DFT results

formula  symmetry  system  theory  remark  substitution energy E_sub [eV]
monoclinic Al4 C5 Hf1 Zr1  Cm, no. 8  nitrogen-for-carbon substitution (NC) (site 5 of 5), sublattice concentration 1/15  DFT (PBE)  doubtful  -1.74
As1 In1  -  lead-for-indium substitution (PbIn), sublattice concentration 1/16  DFT (PBEsol)  doubtful  1.15
tetragonal As2 Ba1 Mn2  I4/mmm, no. 139  lanthanum-for-barium substitution (LaBa), sublattice concentration 1/5  r2SCAN meta-GGA  doubtful: it includes the strain energy of another functional's geometry  0.85
2H-WSe2  -  arsenic-for-selenium substitution (AsSe), sublattice concentration 1/16  DFT-LDA  doubtful: it includes the strain energy of another functional's geometry  1.55